GaVC2 (No. 186) | revTPSS | directionally averaged hole effective mass (harmonic mean) 0.524 m_e
Sr2TiSnO6 (No. 25), P = 2.5 GPa | PW91 (remark: doubtful) | directionally averaged hole effective mass (harmonic mean) 1.116 m_e